First-principles data

aqueous Ge(SiH3)3-OH + F⁻ reaction (Ge–O cleavage, SiGe cluster model), explicit solvation by 3 further H2O, 1 mol dm⁻³ etchant, by an associative mechanism; PBE0-D3(BJ)/SMD//B3LYP-D4 (remark: this method missed its lab check); ΔG(separated reactants → reactant complex) at 25 °C 24.0 kJ mol⁻¹; G(first intermediate, adduct) − G(separated reactants) at 25 °C 42.8 kJ mol⁻¹; relative Gibbs energy of the adduct INT2 (25 °C, separated reactants as zero) 76.0 kJ mol⁻¹; G(product complex) − G(separated reactants) at 25 °C 83.5 kJ mol⁻¹
wurtzite-type Zn0.67Mg0.33O containing Sc at 8.33% of cation sites and charge-balancing cation vacancies at 4.17% of cation sites, stress-free, single Zn26Mg16Sc4O48 special quasirandom structure, collective polarization reversal through the hexagonal-BN-like intermediate; r2SCAN+rVV10; spontaneous polarization P_s (half the switched charge along c) 62.9 μC cm⁻²; mean anion displacement between the two polarization states, relative to the cations 0.911 Å; effective charge of an anion over its travel -2.02 e
dissociation of adsorbed TaI2 into adsorbed TaI and I on the C-covered, Al-terminated Al3Ta(110) surface (9.3 C nm⁻²), supercell area of 1.4 nm²; RPBE//rev-vdW-DF2 (remark: the surface itself rearranges; the layer rearranges into a lower form than its reference; the layer has a lower arrangement that the search missed; counts from the reactant's rearranged layer; the top may be too high, as its layer is in a higher form than the reactant's; the search may have missed a lower arrangement of the layer; may include a further rebuilding of the surface); reverse barrier referenced to the products adsorbed separately 0.85 eV
α-Al2O3 (#167), carbon–gallium complex (C_O–Ga_Al), charge -1, spin 1/2, about C1 symmetry, nucleus: Al with 5 O at 1.85 to 2.10 Å and 1 C at 1.98 Å, 1.98 Å from the atom with the most spin; HSE06 hybrid DFT (remark: the isotropic part lacks core polarization); smallest-magnitude principal value of the ²⁷Al hyperfine tensor 38.5 MHz; principal ²⁷Al hyperfine coupling of second-largest magnitude 38.9 MHz; aluminum-27 A-tensor principal value with the largest magnitude 56.2 MHz
GaAlAs2 (P-4m2) with Si on 3.12% of the Ga sites (3.4×10²⁰ cm⁻³), ordered alloy, periodic array of neutral dopants, at the undoped r2SCAN lattice, no spin-orbit coupling; r2SCAN meta-GGA (remark: the same calculation in HSE06 missed its lab check); BM shift (undoped host, RBA, same electron density n) 0.312 eV; optical effective mass of the undoped host in the rigid-band approximation at the same electron concentration 0.277 m_e; bare plasma energy for the same number of electrons in the rigid bands of the undoped host 1.31 eV
Si0.75Ge0.25(001) channel strained to Si with HfO2/SiO2 as gate dielectric, Si atom (bonded to 2 O at 1.64 to 1.66 Å, 1 Si at 2.31 Å and 1 Ge at 2.33 Å; bonded to the added O; 0.7 Å into the Si0.75Ge0.25 from the Si0.75Ge0.25/SiO2 interface at the channel's upper face) at a Si dangling bond (backed by one Ge, one O and one Si) with added OH (charge 0; 0.2 Å into the amorphous SiO2 from the Si0.75Ge0.25/SiO2 interface at the channel's upper face) in a stack; r2SCAN ΔSCF on HSE06 geometries (remark: atoms' shifts narrowly missed their lab check; one small model of the interface; the alloy is an ordered stand-in; the frozen core made Si's shifts 12% too large in test molecules); ΔE_B(Si 2p) with respect to the mean E_B inside the Si0.75Ge0.25 without the defect 1.50 eV
w-ZnS:Ca with Ca at 4.17% of cation sites, stress-free, one Zn46Ca2S48 SQS, most favourable unconstrained ferroelectric reversal path identified in a cell of 48 f.u.; HSE06 on r2SCAN+rVV10 geometries; computed bandgap (at the transition state) 3.42 eV
the gas-phase protolysis RuHCl3 + H2 → RuH2Cl2 + HCl; ωB97M-V//ωB97X-D3(BJ) (remark: this method missed its lab check on transition metals' reaction enthalpies; a ground state's spin is unsure); heat of reaction ΔH at 298 K -12.5 kJ mol⁻¹; Gibbs free energy of the products relative to the reactants at 100 °C and 1 bar -26.6 kJ mol⁻¹; Gibbs free energy of the products relative to the reactants at 200 °C and 1 bar -30.4 kJ mol⁻¹; Gibbs free energy of the products relative to the reactants at 300 °C and 1 bar -34.1 kJ mol⁻¹; Gibbs free energy of the products relative to the reactants at 400 °C and 1 bar -37.7 kJ mol⁻¹
amorphous indium-zinc oxide (1:5 In:Zn), nearest metal to an H on metal at an O vacancy holding one H (charge +1); r2SCAN ΔSCF (remark: not checked against measurements; a learned potential made the glass; without the cell's charged background, about 0.2 eV higher per unit of positive charge; some sites include a lasting rearrangement of the glass); average Zn 2p binding energy shift for 18 sites occupied by Zn, with respect to the Zn average in the defect-free film 0.30 eV; minimum Zn 2p core-level binding-energy shift over 18 Zn sites (relative to the Zn mean in the defect-free film) -0.05 eV; Zn 2p core-level binding energy shift relative to the Zn average in the defect-free film (maximum over 18 sites where the atom is Zn) 0.67 eV
wurtzite GaN (#186), calcium–silicon complex (Ca_Ga–Si_Ga), charge +1, spin 1/2, about C1 symmetry, nucleus: Si with 4 N at 1.73 to 1.80 Å, part of the defect, 5.36 Å from the atom with the most spin; HSE06 hybrid DFT (remark: the isotropic part lacks core polarization); ²⁹Si A-tensor principal component of least magnitude -0.04 MHz; intermediate-magnitude principal value of the ²⁹Si hyperfine tensor 0.28 MHz; largest-magnitude principal value of the ²⁹Si hyperfine tensor 0.30 MHz
reaction SiH2I2* → SiH2I* + I* on Si-terminated PtSi(011) (axes b < a < c) precovered with 4.4 PF3 per nm², supercell area of 1.58 nm²; optB88-vdW//rev-vdW-DF2 (remark: the same calculation in rev-vdW-DF2 missed its lab check on clean surfaces' barriers; the layer has a lower arrangement that the search missed; the surface itself rearranges; the layer rearranges into a higher form than its reference, and a lower one may exist; the search may have missed a lower arrangement of the layer; any barrier to entering the layer is left out); E_a,app (from the gas-phase reactant) -0.10 eV
β-Si3N4(0001) with 6.0 F per nm² and 6.0 NH per nm², one impact of a neutral 50 eV Ar atom, perpendicular impact on a slab at 0 K, lateral offsets of 0.15 Å from H lying 0.7 Å above the uppermost host atom and 0.52 Å from N lying 0.2 Å below it, depth positive below that atom; r2SCAN molecular dynamics (remark: one trajectory, not a mean); increase in potential energy at t = 24.1 fs 17.47 eV; increase in potential energy at t = 31.7 fs 21.66 eV; increase in potential energy at t = 76.2 fs 31.71 eV; increase in potential energy at t = 139 fs 23.61 eV; increase in potential energy at t = 185.4 fs 16.87 eV; increase in potential energy at t = 212.6 fs 15.13 eV
individual Mo adatom at the Os(0001) B-step with triangular microfacets; transition-state theory on r2SCAN+rVV10 (remark: this method missed its lab check on barriers); terrace site-to-site jump frequency per path at 25 °C 11 s⁻¹; terrace site-to-site jump frequency per path at 100 °C 2200 s⁻¹; terrace site-to-site jump frequency per path at 250 °C 930000 s⁻¹; terrace site-to-site jump frequency per path at 400 °C 2.7e+07 s⁻¹
α-cristobalite SiO2(101) with 4.9 single silanols per nm², band of the O-H stretch of weakly hydrogen-bonded OH bonded to Si (2 modes per cell) at the reacting site after the step O-H* + SiMe3(NMe2) → O-SiMe3* + HNMe2, 1.6 nm² cell; HSE06-D3(BJ) (remark: such values missed their lab check in r2SCAN+rVV10; the product may have lower forms); intensity-weighted mean harmonic frequency 3843 cm⁻¹
TDMAZ precursor adsorbed on clean Ti(0001), molecular adsorbate, areal density 0.84 nm⁻²; r2SCAN+rVV10 (remark: may include a change of the slab's magnetic state; the slab's magnetism is unchecked; the slab's magnetism is probably much exaggerated; at best metastable, as a reacted form is lower in r2SCAN+rVV10); work function change upon adsorption -1.07 eV; absolute value of the Hirshfeld magnetic moment on the adsorbate 0.73 μB
HfZrO4 (Pc), W on Hf's site next to a vacancy of Hf, polar orthorhombic phase, Hf and Zr in alternate (001) planes, charge -1, spin 1/2, about C1 symmetry, nucleus: W with 7 O at 1.74 to 2.30 Å, part of the defect, 3.67 Å from the atom with the most spin; r2SCAN on HSE06 geometries (remark: this charge is never the stable one); Voronoi spin population of the atom -0.001 electrons